Na2TiF6 in P-31m was studied in G0W0+BSE, where its electron–hole binding energy of the lowest direct excitonic state equals 3.865 eV, its first bright exciton energy EX equals 7.245 eV and its RI at 589 nm (incl. excitons) equals 1.464. Experiment gives Na2TiF6 (hexagonal, P321) a refractive index of 1.412 (at 589 nm, along c).